DFT results

r2SCAN+rVV10 run on CaY2Se4 (Imma) finished: DOS effective mass m_d* of the conduction band = 0.54 mₑ, conduction band effective density of states N_c at 300 K = 1e+19 cm^-3, energy separation to the next conduction band = 0.09 eV, m_h* = 0.96 mₑ, valence-band density-of-states effective mass = 1.1 mₑ, VB effective density of states at 300 K = 3e+19 cm^-3
r2SCAN+rVV10 shifted to the HSE06 gap run on C13H16FNO (P2_1) finished: 589 nm refractive index for polarization 31° off the c-axis = 1.63, n (E ∥ b, λ = 589 nm) = 1.75, index of refraction at 32° to the a-axis for a wavelength of 589 nm = 1.79
r²SCAN run on CaNb4O8 (Cm) finished: plasma energy ħω_p = 1.65 eV, rms electron group velocity at E_F = 2.38 ×10⁵ m/s, bulk resistivity × electron mean free path = 47.9 ×10⁻¹⁶ Ω m², minimum unscreened plasma frequency = 1.13 eV, max. plasma freq. = 1.91 eV, ρ_0λ along the best axis = 36.8 ×10⁻¹⁶ Ω m²
r²SCAN run on Ni7Sn3 (C2/m) finished: bulk elastic modulus = 171 GPa
r²SCAN run on BaCa2La (P4/mmm) finished: ΔH_f = 0.07 eV/atom
r²SCAN run on Sc2Pd5Sn (Pbam) finished: ε′(633 nm) = 4.8, Im(ε) at 633 nm = 22
r²SCAN run on Rb2MnFe(CN)6 (R-3m) finished: cell volume per atom = 17.9 Å³ per atom
r2SCAN+rVV10 run on C13H14N2O (P-1) finished: E(VB) − E(VB−1) = 0.11 eV
r²SCAN run on Y3S4 (I4/mmm) finished: Y 4d PDOS per atom integrated over occupied states = 1.9, S 3p PDOS per atom integrated over occupied states = 4.7, mean energy of the filled sulfur 3p states measured from the Fermi level = -4.29 eV
r²SCAN run on Y2Zn2GeSi (Pmmn) finished: Fermi-level DOS projected onto Y 4d orbitals (per eV per Y atom) = 0.99, Fermi-level DOS projected onto Zn 3d orbitals (per eV per Zn atom) = 0.016, Fermi-level DOS projected onto Ge 4s orbitals (per eV per Ge atom) = 0.003, Fermi-level DOS projected onto Ge 4p orbitals (per eV per Ge atom) = 0.12, Fermi-level DOS projected onto Si 3p orbitals (per eV per Si atom) = 0.13
r²SCAN run on ScCrRu4Ga2 (P4/mmm) finished: calculated VBM–CBM gap = 0.00 eV
r2SCAN+rVV10 run on Ba3Sr3Sb4As2 (P-62m) finished: ⟨q_Bader⟩(Ba) = 1.29 e, ⟨q_Bader⟩(Sr) = 1.42 e, ⟨q_Bader⟩(Sb) = -1.34 e, ⟨q_Bader⟩(As) = -1.38 e
r²SCAN run on YCuAg2 (Cmcm) finished: L* = 78, a* coordinate in CIELAB color space = 2, CIELAB yellow-blue coordinate b* = 5, chroma C* = 5
r2SCAN+rVV10 run on LaAsOSe2 (P4/nmm) finished: DOS effective mass m_d* of the conduction band = 3.0 mₑ, conduction band effective density of states N_c at 300 K = 1.3e+20 cm^-3, energy separation to the next conduction band = 0.00 eV, m_h* = 0.094 mₑ, valence-band density-of-states effective mass = 0.68 mₑ, VB effective density of states at 300 K = 1.4e+19 cm^-3
r2SCAN+U run on BiMgCo3O8 (R-3m) finished: E_above_hull = 86 meV atom⁻¹, calculated density = 6.13 g/cm3, spin-orbit-corrected formation energy per atom = -1.347 eV/atom
r2SCAN+U run on Ba4YbMn3O12 (R-3m) finished: ⟨q_Bader⟩(Ba) = 1.61 e, ⟨q_Bader⟩(Yb) = 2.19 e, ⟨q_Bader⟩(Mn) = 1.96 e, ⟨q_Bader⟩(O) = -1.21 e